Calculated properties

When InCuNi (space group #156) is calculated with SevenNet-0 (machine-learned potential), the formation energy is 0.15 eV atom⁻¹.